* orthorhombic V2Co3Ni (No. 65), at 10 GPa: hybrid DFT (HSE06) density of states within about 0.2 eV of the Fermi level 0.657 states/eV per atom
* cubic CoCuAl2 (No. 225), at the lattice parameters of IrCuAl2: DFT (r2SCAN) density of states within about 0.2 eV of the Fermi level 0.565 states/eV per atom, mean Fermi velocity 4.282 10⁵ m/s, spin polarisation near the Fermi level -59.67 %, largest spin moment on one atom 0.994 μB, Drude plasma energy (mean over directions) 5.988 eV, resistivity times mean free path, ρλ (mean over directions) 9.986 10⁻¹⁶ Ω m²
* trigonal VMoSSe3 (No. 156), at the lattice parameters of TaMoSSe3: r2SCAN+rVV10 density of states within about 0.2 eV of the Fermi level 0.100 states/eV per atom, spin polarisation near the Fermi level -10.25 %, largest spin moment on one atom 1.118 μB
* orthorhombic Ti3MoSi2 (No. 42), [010] axis strained uniaxially by -1%: DFT (r2SCAN) density of states within about 0.2 eV of the Fermi level 0.718 states/eV per atom, energy relative to the unstrained cell 1.374 meV/atom, uniaxial stress, positive in tension -3.031 GPa
* Ga2PSb (R3m): BEEF-vdW density of states within about 0.2 eV of the Fermi level 0.052 states/eV per atom
* monoclinic VMoNbS6 (No. 8): r2SCAN+D3(BJ) density of states within about 0.2 eV of the Fermi level 0.355 states/eV per atom
* tetragonal Ba2Y2LiAg3 (No. 107), [001] axis strained uniaxially by -1.5%: SOGGA11 density of states within about 0.2 eV of the Fermi level 0.983 states/eV per atom, energy relative to the unstrained cell 1.221 meV/atom, uniaxial stress, positive in tension -0.641 GPa
* orthorhombic Sc2ZnSb (No. 38), at the lattice parameters of Y2ZnSb: hybrid DFT (HSE06) density of states within about 0.2 eV of the Fermi level 0.591 states/eV per atom, mean Fermi velocity 3.847 10⁵ m/s